antifluorite Li2Te [Fm-3m], +2.4% uniaxial strain along [111], other dimensions held
functional: HSE06
calculated band-gap energy: 3.6 eV